Relaxed structures from a DFT study of these cases:
- a Si vacancy with added 2 H near the interface of Si4O5N2 on Si(001)
- a Si vacancy near the interface of Si4O5N2 on Si(001)

They can include metastable forms and reference structures, such as a clean host or a free molecule. Learned potentials proposed many of the starting structures, and made any amorphous part.

A periodic cell (H8N22O54Si153), relaxed in r2SCAN:
237
Lattice="11.5491 0 0 0 11.5491 0 -0.5436 -0.5228 28.8671" pbc="T T T"
O 10.92 7.283 0.118
O 3.314 11.331 0.326
O 0.412 11.36 0.31
Si 9.31 3.834 0.545
Si 10.316 11.41 0.507
O 5.156 6.033 0.598
Si 4.956 11.253 0.623
Si 2.2 3.574 0.668
Si 4.583 7.545 0.657
Si 5.189 3.289 0.827
Si 9.487 7.447 0.976
Si 2.286 7.607 1.026
Si 1.861 11.365 1.131
Si 9.578 1.792 1.809
O 5.564 8.083 1.844
Si 5.485 5.242 2.039
Si 1.814 5.544 2.037
Si 9.576 9.574 1.963
Si 5.496 1.464 2.136
Si 1.858 1.84 2.248
Si 9.406 5.517 2.206
Si 5.551 9.674 2.291
Si 1.842 9.442 2.398
Si 7.598 1.736 3.264
Si 11.368 1.874 3.416
Si 7.416 5.615 3.405
Si 11.419 5.576 3.429
Si 7.636 9.665 3.393
Si 3.674 5.577 3.52
Si 11.358 9.472 3.526
Si 3.72 1.738 3.648
Si 3.716 9.59 3.76
Si 7.517 3.669 4.737
Si 7.52 7.621 4.703
Si 11.382 -0.079 4.796
Si 7.603 -0.049 4.825
Si 11.376 7.514 4.819
Si 3.726 3.703 4.935
Si 11.398 3.722 4.863
Si 3.724 7.532 4.888
Si 3.673 -0.077 5.083
Si 9.427 7.556 6.139
Si 9.494 -0.077 6.205
Si 1.764 3.708 6.247
Si 5.676 3.698 6.238
Si 9.434 3.73 6.165
Si 1.756 7.557 6.195
Si 5.67 7.577 6.198
Si 1.688 -0.084 6.273
Si 5.695 -0.089 6.259
Si 9.442 5.658 7.546
Si 1.729 9.499 7.546
Si 9.468 9.502 7.513
Si 1.745 1.816 7.636
Si 5.676 1.808 7.644
Si 9.474 1.831 7.579
Si 1.765 5.655 7.59
Si 5.679 5.655 7.577
Si 5.653 9.501 7.574
Si 3.706 1.801 8.946
Si 3.719 5.668 8.93
Si 11.372 5.669 8.936
Si 3.672 9.524 8.878
Si 7.58 9.512 8.933
Si 11.374 9.512 8.913
Si 7.599 1.817 9.009
Si 11.372 1.823 8.973
Si 7.571 5.667 8.973
Si -0.168 -0.126 10.308
Si 3.682 -0.135 10.285
Si 7.582 -0.139 10.345
Si -0.166 3.742 10.313
Si 3.707 3.729 10.296
Si -0.156 7.619 10.291
Si 3.678 7.63 10.269
Si 7.589 7.609 10.318
Si 7.593 3.761 10.354
Si 5.602 -0.123 11.644
Si 5.616 7.695 11.604
Si 9.505 -0.151 11.736
Si 1.766 -0.121 11.665
Si 1.766 3.708 11.651
Si 5.633 3.745 11.657
Si 9.515 3.76 11.737
Si 1.76 7.6 11.671
Si 9.515 7.633 11.701
Si 5.592 5.76 12.881
Si 1.735 1.793 13.049
Si 5.585 1.788 13
Si 1.746 5.629 12.992
Si 9.451 1.797 13.058
Si 9.645 5.73 13.057
Si 1.783 9.529 13.062
Si 5.663 9.563 13.081
Si 9.532 9.493 13.176
Si 7.572 5.831 14.089
Si 3.701 5.722 14.287
Si -0.2 1.743 14.433
Si 7.485 1.742 14.381
Si 3.681 1.839 14.389
Si 3.732 9.53 14.426
Si 7.573 9.662 14.524
Si -0.013 5.669 14.582
Si -0.057 9.402 14.557
Si 7.319 3.877 15.275
Si 3.097 7.585 15.598
Si 7.625 7.611 15.633
Si 3.591 3.825 15.69
Si -0.218 -0.182 15.816
Si 3.716 -0.068 15.765
Si -0.286 3.605 15.851
Si 7.606 0.005 16.07
Si 0.38 7.649 16.165
Si 9.037 3.867 16.75
Si 5.582 4.411 16.773
Si 9.642 7.153 16.841
H 4.404 7.458 16.762
Si 1.731 0.21 16.976
H 1.752 1.704 16.963
Si 5.892 6.742 16.976
Si 1.688 4.104 17.071
Si 5.537 -0.036 17.276
H 1.575 5.569 17.326
N 9.228 5.463 17.359
Si 9.643 -0.084 17.511
O 0.947 8.133 17.732
O 8.266 2.79 17.809
O 5.278 10.084 18.108
O 5.973 3.919 18.325
N 5.602 1.309 18.441
O 2.1 3.477 18.524
O 6.269 6.869 18.543
N 9.738 7.567 18.54
O 9.421 10.162 18.467
O 10.165 1.067 18.585
Si 6.851 2.578 18.613
Si 9.577 5.919 18.944
Si 1.526 8.402 19.24
O 3.17 8.67 19.168
Si 1.764 -0.056 19.296
O 10.957 5.208 19.413
Si 4.274 9.862 19.394
Si 9.324 8.897 19.485
N 3.479 -0.151 19.582
Si 4.486 1.248 19.808
Si 7.084 6.99 19.942
N 1.022 9.991 19.886
N 0.983 1.447 19.965
Si 1.905 2.967 20.041
N 7.725 8.598 20.032
Si 10.809 1.291 20.076
O 7.338 2.282 20.12
N 8.38 5.816 20.134
O 1.156 7.07 20.209
N 3.444 2.452 20.62
Si 0.357 5.656 20.651
O 5.255 9.546 20.657
O 10.294 9.022 20.828
O 7.432 11.17 20.754
O 10.098 2.487 20.913
O 1.308 4.302 20.869
O 10.547 -0.017 20.984
H 6.06 6.783 20.965
Si 6.851 9.676 21.013
Si 6.992 1.119 21.225
Si -0.136 10.175 21.155
N 5.316 1.065 21.359
Si 8.977 5.602 21.729
N 10.731 5.862 21.956
H 2.868 0.447 22.12
Si 3.842 1.541 22.099
Si 9.2 2.634 22.278
O 8.582 4.126 22.263
O 7.964 1.58 22.436
O 8.077 6.698 22.524
O 7.131 9.241 22.565
O 0.62 10.33 22.601
Si 7.17 7.79 23.294
O 5.603 7.336 23.376
O 10.119 2.428 23.579
O 3.924 2.014 23.658
H 1.309 4.804 23.66
Si 10.953 6.167 23.653
O 10.781 7.754 24.001
Si 1.02 10.855 24.114
H 7.042 4.388 24.312
N 0.845 5.465 24.269
O 3.212 8.068 24.334
O 2.515 -0.099 24.393
O 9.636 5.549 24.407
O 0.035 0.512 24.536
Si 4.684 7.482 24.699
Si 3.575 1.015 24.934
Si 10.498 1.634 24.928
N 7.814 7.75 24.885
N 7.093 4.954 25.148
N 0.87 9.461 25.092
Si 8.374 6.087 25.281
Si 10.893 8.737 25.295
O 4.921 0.26 25.424
O 4.573 6.011 25.408
O 9.779 9.897 25.417
Si 2.182 8.482 25.54
O 9.233 0.904 25.63
N 5.364 8.612 25.809
Si 1.337 5.529 25.93
O -0.475 2.728 25.961
Si 7.047 8.826 26.014
N 7.273 10.548 26.022
O 3.03 1.923 26.156
Si 5.728 5.132 26.169
O 1.806 7.051 26.211
Si 8.905 10.994 26.249
O 2.46 4.439 26.359
Si 5.937 -0.085 26.657
O 10.881 7.879 26.66
O 2.942 9.36 26.654
N 5.093 3.658 26.79
N 8.861 6.147 26.907
Si 3.396 3.278 27.009
N -0.009 5.227 26.967
Si 4.444 9.099 27.165
O 6.495 1.292 27.311
Si -0.391 3.586 27.323
O 6.294 6.017 27.419
Si 10.454 6.489 27.383
O 7.452 8.37 27.527
O 9.235 10.972 27.841
Si 6.072 2.746 27.932
Si 7.63 6.787 27.927
N 5.095 10.534 27.876
O 0.706 2.839 28.233
O 9.855 3.554 28.245
O 4.386 7.89 28.22
O 7.413 3.449 28.499
H 1.21 7.325 28.541
N 3.185 3.002 28.73

A periodic cell (H8N22O54Si153), relaxed in r2SCAN:
237
Lattice="11.5491 0 0 0 11.5491 0 -0.5436 -0.5228 28.8671" pbc="T T T"
O 10.92 7.284 0.107
O 3.318 11.335 0.334
O 0.418 11.365 0.315
Si 9.311 3.834 0.539
Si 10.321 11.412 0.511
O 5.163 6.04 0.605
Si 4.961 11.259 0.628
Si 2.197 3.583 0.677
Si 4.59 7.552 0.663
Si 5.182 3.296 0.828
Si 9.491 7.451 0.973
Si 2.294 7.612 1.033
Si 1.866 11.371 1.139
Si 9.585 1.797 1.812
O 5.577 8.09 1.845
Si 5.492 5.246 2.044
Si 1.823 5.551 2.047
Si 9.585 9.575 1.968
Si 5.502 1.472 2.14
Si 9.417 5.519 2.202
Si 1.866 1.846 2.256
Si 5.563 9.681 2.295
Si 1.852 9.447 2.405
Si 7.607 1.741 3.271
Si 11.377 1.878 3.422
Si 7.429 5.614 3.409
Si 11.427 5.58 3.434
Si 7.647 9.668 3.402
Si 3.685 5.582 3.529
Si 11.369 9.473 3.531
Si 3.729 1.743 3.655
Si 3.729 9.595 3.766
Si 7.532 3.672 4.749
Si 7.534 7.622 4.711
Si 11.396 -0.078 4.801
Si 7.617 -0.043 4.836
Si 11.389 7.517 4.825
Si 3.739 3.708 4.943
Si 11.411 3.726 4.869
Si 3.739 7.538 4.896
Si 3.688 -0.073 5.092
Si 9.444 7.558 6.148
Si 9.514 -0.074 6.213
Si 5.688 3.703 6.249
Si 9.454 3.732 6.178
Si 1.77 7.56 6.202
Si 5.684 7.582 6.207
Si 1.702 -0.082 6.28
Si 5.708 -0.082 6.273
Si 1.778 3.713 6.255
Si 9.49 9.505 7.523
Si 1.762 1.818 7.643
Si 9.506 1.831 7.592
Si 1.783 5.66 7.6
Si 5.695 5.66 7.588
Si 9.464 5.663 7.558
Si 1.746 9.501 7.555
Si 5.67 9.507 7.586
Si 5.689 1.816 7.662
Si 3.735 5.673 8.944
Si -0.152 9.515 8.928
Si 3.687 9.527 8.892
Si 7.603 9.517 8.94
Si -0.145 1.825 8.998
Si 3.713 1.806 8.965
Si 7.627 1.823 9.01
Si -0.154 5.675 8.953
Si 7.592 5.674 8.98
Si -0.132 -0.128 10.334
Si 3.691 -0.134 10.303
Si 7.607 -0.13 10.345
Si 3.718 3.737 10.315
Si -0.13 3.752 10.334
Si -0.127 7.626 10.311
Si 3.701 7.634 10.287
Si 7.613 7.615 10.327
Si 7.629 3.764 10.354
Si 5.626 -0.117 11.636
Si 5.666 3.731 11.64
Si 5.644 7.695 11.615
Si 1.793 -0.133 11.718
Si 9.527 -0.137 11.741
Si 1.789 3.741 11.701
Si 9.548 3.774 11.748
Si 1.788 7.609 11.7
Si 9.54 7.641 11.713
Si 5.638 5.734 12.856
Si 5.606 1.786 12.998
Si 1.756 1.807 13.072
Si 9.47 1.809 13.064
Si 1.795 5.672 13.062
Si 9.684 5.744 13.076
Si 1.836 9.506 13.13
Si 5.695 9.58 13.076
Si 9.543 9.508 13.177
Si 7.604 5.811 14.084
Si 3.786 5.712 14.295
Si 7.502 1.734 14.38
Si -0.187 1.779 14.447
Si 3.709 1.855 14.396
Si 3.805 9.536 14.47
Si 7.591 9.659 14.533
Si 0.015 5.701 14.644
Si -0.058 9.454 14.569
Si 7.326 3.862 15.271
Si 7.563 7.591 15.613
Si 3.652 3.829 15.708
Si -0.221 -0.14 15.833
Si 3.739 -0.047 15.768
Si 3.918 7.558 15.759
Si -0.272 3.628 15.888
Si 7.606 0.005 16.075
Si 0.057 7.7 16.188
H 2.697 7.458 16.58
Si 9.024 3.853 16.759
Si 5.633 4.452 16.797
Si 5.821 6.8 16.941
Si 9.461 7.138 16.862
Si 1.745 0.233 16.963
H 1.779 1.726 16.96
Si 1.729 4.124 17.066
Si 5.536 -0.017 17.287
H 1.614 5.59 17.313
N 9.155 5.451 17.374
Si 9.626 -0.081 17.521
O 0.888 8.123 17.636
O 8.261 2.768 17.812
O 5.264 10.102 18.109
O 6.001 3.941 18.349
N 5.59 1.324 18.454
O 2.113 3.488 18.523
O 6.175 6.959 18.534
N 9.671 7.561 18.548
O 9.398 10.157 18.466
O 10.144 1.063 18.6
Si 6.848 2.582 18.628
Si 9.521 5.909 18.953
O 3.117 8.69 19.098
Si 1.473 8.408 19.165
Si 1.745 -0.045 19.277
O 10.905 5.196 19.402
Si 4.239 9.863 19.374
Si 9.28 8.899 19.495
N 3.456 -0.146 19.584
Si 4.467 1.253 19.816
N 0.977 9.993 19.831
Si 7.018 7.002 19.918
N 0.966 1.457 19.954
Si 1.891 2.977 20.034
N 7.685 8.602 20.043
Si 10.795 1.294 20.086
O 7.335 2.278 20.134
N 8.318 5.816 20.132
O 1.104 7.076 20.134
N 3.424 2.459 20.627
Si 0.319 5.662 20.623
O 5.207 9.536 20.647
O 1.28 4.318 20.848
O 10.27 9.022 20.823
O 7.395 11.167 20.762
O 10.085 2.488 20.926
O 10.54 -0.016 20.994
H 6.015 6.783 20.96
Si 6.802 9.676 21.016
Si -0.15 10.169 21.137
Si 6.973 1.12 21.237
N 5.296 1.074 21.368
Si 8.937 5.609 21.721
N 10.701 5.874 21.937
H 2.847 0.456 22.124
Si 3.82 1.549 22.105
Si 9.181 2.639 22.285
O 8.561 4.13 22.262
O 7.949 1.577 22.446
O 8.051 6.704 22.528
O 7.082 9.246 22.57
O 0.633 10.315 22.572
Si 7.143 7.794 23.295
O 5.581 7.326 23.382
O 10.098 2.442 23.59
H 1.304 4.83 23.637
Si 10.932 6.175 23.636
O 3.903 2.021 23.664
O 10.761 7.763 23.985
Si 1.014 10.849 24.092
H 7.021 4.399 24.31
N 0.826 5.473 24.255
O 3.199 8.072 24.336
O 2.503 -0.1 24.393
O 9.621 5.558 24.4
O 0.018 0.504 24.495
Si 4.669 7.485 24.706
Si 3.562 1.015 24.937
Si 10.497 1.63 24.922
N 7.796 7.758 24.883
N 7.078 4.962 25.148
N 0.858 9.46 25.079
Si 8.359 6.095 25.276
Si 10.881 8.739 25.283
O 4.911 0.264 25.423
O 4.557 6.018 25.422
O 9.768 9.897 25.417
Si 2.167 8.482 25.54
O 9.237 0.904 25.637
N 5.351 8.621 25.81
Si 1.323 5.527 25.917
O -0.451 2.709 25.958
Si 7.035 8.834 26.015
N 7.266 10.555 26.025
O 3.021 1.92 26.165
Si 5.717 5.139 26.174
O 1.795 7.048 26.206
O 2.445 4.435 26.346
Si 8.901 10.995 26.254
O 10.876 7.875 26.644
Si 5.929 -0.078 26.657
O 2.926 9.359 26.659
N 5.083 3.663 26.792
N 8.85 6.153 26.902
Si 3.386 3.282 27.008
N -0.022 5.221 26.954
Si 4.431 9.107 27.167
O 6.488 1.3 27.31
Si -0.395 3.58 27.315
O 6.288 6.021 27.423
Si 10.445 6.487 27.372
O 7.443 8.375 27.527
O 9.236 10.969 27.846
Si 6.063 2.752 27.935
Si 7.624 6.793 27.927
N 5.086 10.542 27.875
O 9.833 3.54 28.213
O 4.382 7.899 28.224
O 0.691 2.851 28.252
O 7.4 3.454 28.514
H 1.215 7.326 28.548
N 3.177 3.012 28.731

A periodic cell (H8N22O54Si153, charge +1, net moment 1 μB), relaxed in r2SCAN:
237
Lattice="11.5491 0 0 0 11.5491 0 -0.5436 -0.5228 28.8671" pbc="T T T"
O 10.915 7.283 0.121
O 3.311 11.332 0.328
O 0.408 11.361 0.314
Si 9.308 3.836 0.545
Si 10.312 11.411 0.506
O 5.157 6.034 0.6
Si 4.953 11.252 0.622
Si 2.2 3.574 0.671
Si 4.582 7.545 0.657
Si 5.19 3.289 0.826
Si 9.48 7.446 0.974
Si 2.283 7.607 1.025
Si 1.858 11.366 1.132
Si 9.572 1.793 1.81
O 5.555 8.082 1.852
Si 5.481 5.242 2.04
Si 1.81 5.545 2.038
Si 9.568 9.574 1.962
Si 5.49 1.464 2.138
Si 9.4 5.518 2.208
Si 1.854 1.84 2.251
Si 5.543 9.674 2.292
Si 1.836 9.442 2.399
Si 7.591 1.737 3.265
Si 11.361 1.875 3.417
Si 7.409 5.616 3.406
Si 11.413 5.576 3.429
Si 7.628 9.666 3.393
Si 3.668 5.577 3.521
Si 11.35 9.472 3.524
Si 3.715 1.739 3.65
Si 3.708 9.591 3.763
Si 7.506 3.67 4.738
Si 7.51 7.622 4.703
Si 11.371 -0.08 4.796
Si 7.591 -0.047 4.827
Si 11.366 7.514 4.818
Si 3.716 3.704 4.936
Si 11.387 3.722 4.864
Si 3.715 7.532 4.889
Si 3.663 -0.076 5.087
Si 9.415 7.557 6.138
Si 9.482 -0.077 6.206
Si 1.754 3.709 6.247
Si 5.665 3.7 6.241
Si 9.421 3.73 6.166
Si 1.745 7.557 6.193
Si 5.659 7.58 6.199
Si 1.675 -0.084 6.273
Si 5.683 -0.087 6.265
Si 9.428 5.66 7.545
Si 1.715 9.497 7.545
Si 9.453 9.502 7.514
Si 1.729 1.816 7.637
Si 9.457 1.831 7.58
Si 1.751 5.656 7.589
Si 5.666 5.658 7.578
Si 5.64 9.502 7.578
Si 5.66 1.812 7.652
Si 3.703 5.672 8.929
Si 11.357 5.672 8.934
Si 3.655 9.526 8.879
Si 7.566 9.512 8.938
Si 11.36 9.514 8.911
Si 3.685 1.805 8.952
Si 7.584 1.816 9.018
Si 11.355 1.825 8.972
Si 7.558 5.67 8.974
Si -0.185 -0.124 10.306
Si 3.667 -0.135 10.287
Si -0.188 3.747 10.309
Si 3.684 3.739 10.301
Si -0.174 7.621 10.289
Si 3.661 7.631 10.272
Si 7.575 7.609 10.324
Si 7.57 -0.143 10.354
Si 7.576 3.766 10.357
Si 5.586 -0.125 11.646
Si 5.598 7.698 11.607
Si 9.497 -0.153 11.745
Si 1.747 -0.107 11.659
Si 1.735 3.715 11.655
Si 5.612 3.74 11.656
Si 9.499 3.756 11.739
Si 1.737 7.612 11.673
Si 9.503 7.638 11.706
Si 5.564 5.757 12.875
Si 1.725 1.802 13.049
Si 5.572 1.786 13
Si 1.708 5.649 13.002
Si 9.438 1.798 13.061
Si 9.615 5.732 13.058
Si 1.762 9.542 13.059
Si 5.653 9.559 13.087
Si 9.527 9.489 13.19
Si 7.541 5.818 14.085
Si 3.668 5.687 14.282
Si 7.472 1.736 14.38
Si -0.207 1.752 14.425
Si 3.671 1.839 14.386
Si 3.708 9.569 14.419
Si 7.566 9.676 14.529
Si -0.068 5.633 14.614
Si -0.063 9.431 14.585
Si 7.305 3.869 15.277
Si 3.113 7.587 15.536
Si 7.584 7.61 15.602
Si 3.578 3.809 15.703
Si -0.211 -0.151 15.827
Si 3.711 -0.051 15.781
Si -0.293 3.585 15.881
Si 7.606 0.013 16.076
Si 0.6 7.683 16.154
H 4.378 7.448 16.746
Si 9.024 3.841 16.752
Si 5.573 4.399 16.781
Si 9.598 7.1 16.795
Si 1.734 0.223 16.996
H 1.758 1.717 16.982
Si 5.887 6.729 16.989
Si 1.686 4.096 17.093
Si 5.543 -0.031 17.281
H 1.574 5.568 17.329
N 9.231 5.442 17.353
Si 9.651 -0.061 17.509
O 0.988 8.131 17.748
O 8.256 2.774 17.807
O 5.287 10.08 18.093
O 5.97 3.917 18.329
N 5.604 1.307 18.447
O 9.455 10.166 18.438
O 2.105 3.479 18.541
O 6.293 6.858 18.54
N 9.779 7.571 18.466
O 10.175 1.081 18.586
Si 6.846 2.574 18.625
Si 9.618 5.925 18.931
O 3.203 8.659 19.169
Si 1.783 -0.061 19.314
Si 1.565 8.399 19.27
O 10.998 5.225 19.397
Si 9.358 8.896 19.445
Si 4.301 9.859 19.394
N 3.498 -0.16 19.584
Si 4.497 1.241 19.823
Si 7.114 6.998 19.939
N 1.053 9.982 19.896
N 0.996 1.438 19.977
N 7.758 8.605 19.994
Si 10.821 1.283 20.084
O 7.339 2.291 20.128
Si 1.917 2.959 20.059
N 8.425 5.842 20.118
O 1.188 7.065 20.218
N 3.457 2.443 20.629
O 5.294 9.542 20.642
O 7.456 -0.37 20.737
Si 0.38 5.654 20.663
O 10.328 8.996 20.786
O 10.114 2.478 20.92
O 1.319 4.294 20.882
O 10.552 -0.041 20.964
H 6.089 6.795 20.959
Si 6.89 9.68 20.995
Si 7.007 1.12 21.232
Si -0.122 10.161 21.155
N 5.331 1.056 21.367
Si 8.999 5.61 21.727
N 10.75 5.865 21.954
H 2.889 0.433 22.123
Si 3.857 1.532 22.113
O 8.594 4.129 22.238
Si 9.212 2.638 22.282
O 7.978 1.581 22.438
O 8.083 6.701 22.506
O 7.171 9.238 22.541
O 0.622 10.324 22.6
Si 7.182 7.793 23.289
O 5.611 7.357 23.365
O 10.126 2.443 23.586
O 3.931 2.011 23.665
H 1.288 4.77 23.681
Si 10.962 6.168 23.659
O 10.788 7.754 24.003
Si 1.021 10.856 24.118
H 7.043 4.386 24.307
N 0.852 5.466 24.272
O 3.216 8.072 24.331
O 2.514 -0.096 24.392
O 9.634 5.549 24.39
O 0.033 0.514 24.524
Si 4.69 7.487 24.691
Si 3.575 1.012 24.943
Si 10.502 1.637 24.932
N 7.821 7.75 24.878
N 7.096 4.952 25.143
N 0.873 9.462 25.094
Si 8.377 6.084 25.278
Si 10.897 8.739 25.3
O 4.92 0.256 25.429
O 4.58 6.011 25.391
O 9.782 9.898 25.418
Si 2.187 8.483 25.539
O 9.236 0.906 25.627
N 5.369 8.611 25.808
Si 1.341 5.53 25.935
O -0.469 2.728 25.965
Si 7.052 8.827 26.01
N 7.275 10.549 26.019
O 3.028 1.923 26.161
Si 5.729 5.132 26.162
O 1.809 7.053 26.21
Si 8.907 10.996 26.248
O 2.463 4.441 26.361
Si 5.94 -0.086 26.66
O 10.884 7.878 26.662
O 2.948 9.361 26.654
N 5.094 3.659 26.788
N 8.864 6.144 26.902
Si 3.397 3.279 27.011
N -0.006 5.228 26.971
Si 4.449 9.097 27.165
O 6.497 1.292 27.312
Si -0.389 3.587 27.327
O 6.294 6.018 27.411
Si 10.454 6.488 27.385
O 7.46 8.368 27.522
O 9.234 10.976 27.841
Si 6.073 2.747 27.93
Si 7.63 6.785 27.921
N 5.098 10.532 27.879
O 0.705 2.838 28.239
O 9.855 3.557 28.248
O 4.389 7.889 28.222
O 7.412 3.452 28.5
H 1.205 7.328 28.542
N 3.185 3.004 28.733

A periodic cell (H8N22O54Si153, charge +1, net moment 1 μB), relaxed in r2SCAN:
237
Lattice="11.5491 0 0 0 11.5491 0 -0.5436 -0.5228 28.8671" pbc="T T T"
O 10.908 7.271 0.101
O 3.308 11.325 0.347
O 0.405 11.351 0.325
Si 9.298 3.824 0.525
Si 10.306 11.402 0.502
O 5.153 6.025 0.603
Si 4.954 11.253 0.618
Si 2.184 3.569 0.666
Si 4.584 7.54 0.655
Si 5.168 3.28 0.813
Si 9.478 7.437 0.959
Si 2.285 7.597 1.023
Si 1.853 11.359 1.139
Si 9.573 1.788 1.81
O 5.57 8.081 1.838
Si 5.483 5.23 2.038
Si 1.814 5.537 2.049
Si 9.569 9.56 1.964
Si 5.496 1.464 2.14
Si 9.408 5.508 2.196
Si 1.853 1.838 2.261
Si 5.553 9.666 2.297
Si 1.839 9.425 2.406
Si 7.599 1.729 3.269
Si 11.363 1.867 3.419
Si 7.421 5.599 3.402
Si 11.416 5.565 3.427
Si 7.637 9.658 3.402
Si 3.675 5.563 3.523
Si 11.352 9.466 3.524
Si 3.72 1.728 3.649
Si 3.712 9.58 3.763
Si 7.523 3.661 4.748
Si 7.526 7.608 4.706
Si 7.609 -0.055 4.835
Si 11.383 7.504 4.821
Si 11.386 11.458 4.802
Si 3.73 3.693 4.944
Si 11.4 3.716 4.87
Si 3.732 7.518 4.895
Si 3.681 -0.091 5.091
Si 9.434 7.549 6.141
Si 9.503 -0.084 6.213
Si 5.68 3.689 6.245
Si 9.444 3.72 6.176
Si 1.761 7.549 6.196
Si 5.676 7.57 6.202
Si 1.692 -0.093 6.277
Si 5.7 -0.092 6.27
Si 1.769 3.7 6.251
Si 9.484 9.493 7.519
Si 1.755 1.806 7.641
Si 9.499 1.82 7.59
Si 1.776 5.647 7.595
Si 5.685 5.648 7.583
Si 9.459 5.652 7.552
Si 1.744 9.488 7.552
Si 5.664 9.495 7.582
Si 5.68 1.805 7.659
Si -0.162 5.667 8.946
Si 3.728 5.663 8.938
Si -0.16 9.506 8.921
Si 3.683 9.516 8.888
Si 7.595 9.506 8.935
Si -0.152 1.815 8.993
Si 3.706 1.795 8.961
Si 7.618 1.812 9.005
Si 7.584 5.666 8.971
Si -0.136 -0.139 10.326
Si 3.687 -0.144 10.299
Si 7.602 -0.14 10.338
Si -0.135 3.742 10.326
Si 3.709 3.728 10.308
Si 7.623 3.755 10.344
Si -0.131 7.615 10.304
Si 3.696 7.622 10.281
Si 7.607 7.604 10.319
Si 5.622 -0.127 11.63
Si 5.659 3.723 11.632
Si 5.639 7.686 11.609
Si 1.785 -0.143 11.712
Si 9.522 -0.148 11.732
Si 1.782 3.734 11.696
Si 9.54 3.765 11.739
Si 1.782 7.601 11.694
Si 9.532 7.632 11.706
Si 5.629 5.723 12.848
Si 5.6 1.78 12.989
Si 1.75 1.798 13.063
Si 9.466 1.799 13.052
Si 1.789 5.665 13.053
Si 9.681 5.732 13.065
Si 1.832 9.496 13.123
Si 5.691 9.571 13.067
Si 9.54 9.498 13.168
Si 7.598 5.802 14.075
Si 3.777 5.704 14.29
Si 7.5 1.724 14.373
Si -0.194 1.77 14.44
Si 3.702 1.847 14.39
Si 3.801 9.529 14.462
Si 7.587 9.65 14.525
Si 0.008 5.694 14.64
Si -0.064 9.446 14.563
Si 7.317 3.853 15.259
Si 7.556 7.582 15.601
Si 3.645 3.819 15.699
Si -0.227 -0.148 15.825
Si 3.732 -0.055 15.761
Si 3.912 7.552 15.752
Si -0.276 3.621 15.876
Si 7.599 -0.005 16.067
Si 0.053 7.693 16.185
H 2.69 7.457 16.571
Si 9.017 3.842 16.754
Si 5.628 4.444 16.79
H 1.77 1.719 16.944
Si 5.815 6.793 16.934
Si 9.452 7.127 16.855
Si 1.739 0.226 16.958
Si 1.723 4.115 17.063
Si 5.528 -0.026 17.284
H 1.609 5.582 17.305
N 9.148 5.44 17.364
Si 9.621 -0.091 17.518
O 0.882 8.112 17.626
O 8.252 2.756 17.799
O 5.255 10.091 18.097
O 5.997 3.932 18.337
N 5.581 1.315 18.445
O 2.105 3.475 18.514
O 6.17 6.949 18.523
N 9.662 7.55 18.537
O 9.391 10.144 18.454
O 10.136 1.054 18.592
Si 6.84 2.571 18.623
Si 9.513 5.899 18.947
O 3.109 8.679 19.086
Si 1.467 8.397 19.16
Si 1.738 -0.055 19.274
O 10.897 5.187 19.391
Si 4.232 9.852 19.366
Si 9.271 8.888 19.488
N 3.449 -0.156 19.573
Si 4.459 1.243 19.81
N 0.969 9.982 19.822
N 0.958 1.446 19.946
Si 7.009 6.993 19.912
Si 1.883 2.966 20.029
N 7.677 8.592 20.035
Si 10.787 1.284 20.082
O 7.329 2.267 20.125
N 8.309 5.806 20.123
O 1.095 7.066 20.123
N 3.416 2.449 20.62
Si 0.31 5.652 20.615
O 5.2 9.525 20.637
O 1.272 4.307 20.838
O 10.264 9.009 20.812
O 7.387 11.157 20.752
O 10.078 2.478 20.919
O 10.531 -0.029 20.985
H 6.003 6.772 20.95
Si 6.795 9.667 21.009
Si -0.158 10.156 21.129
Si 6.966 1.109 21.231
N 5.289 1.064 21.36
Si 8.928 5.598 21.713
N 10.692 5.864 21.928
H 2.84 0.446 22.117
Si 3.813 1.539 22.099
Si 9.172 2.628 22.279
O 8.551 4.119 22.254
O 7.942 1.566 22.439
O 8.041 6.693 22.52
O 7.073 9.235 22.562
O 0.625 10.3 22.564
Si 7.133 7.783 23.286
O 5.57 7.317 23.375
O 10.089 2.435 23.584
H 1.304 4.831 23.628
Si 10.922 6.164 23.628
O 3.896 2.008 23.659
O 10.748 7.752 23.978
Si 1.004 10.835 24.083
N 0.816 5.463 24.249
H 7.008 4.388 24.302
O 3.187 8.062 24.333
O 2.493 -0.114 24.387
O 9.612 5.546 24.394
O 0.006 0.49 24.484
Si 4.657 7.475 24.697
Si 3.55 1.001 24.928
Si 10.488 1.618 24.912
N 7.785 7.746 24.876
N 7.067 4.949 25.141
N 0.847 9.448 25.074
Si 8.348 6.082 25.266
Si 10.87 8.727 25.275
O 4.9 0.251 25.421
O 4.545 6.009 25.417
O 9.756 9.884 25.413
Si 2.155 8.471 25.536
O 9.229 0.895 25.633
N 5.341 8.611 25.804
Si 1.311 5.517 25.909
O -0.455 2.693 25.951
Si 7.026 8.822 26.006
N 7.257 10.543 26.022
O 3.01 1.905 26.159
Si 5.705 5.129 26.164
O 1.784 7.037 26.206
Si 8.892 10.985 26.244
O 2.432 4.424 26.345
Si 5.92 -0.089 26.648
O 10.864 7.863 26.639
O 2.912 9.346 26.659
N 5.071 3.653 26.785
N -0.034 5.209 26.949
N 8.838 6.139 26.894
Si 3.374 3.269 26.993
Si 4.42 9.095 27.158
O 6.48 1.287 27.306
Si -0.409 3.568 27.303
O 6.274 6.007 27.42
Si 10.433 6.475 27.362
O 7.43 8.363 27.522
O 9.228 10.96 27.84
Si 6.051 2.74 27.921
Si 7.611 6.78 27.914
N 5.074 10.532 27.871
O 9.814 3.523 28.197
O 4.374 7.892 28.223
O 0.668 2.839 28.255
O 7.38 3.444 28.519
H 1.199 7.312 28.542
N 3.163 2.996 28.724
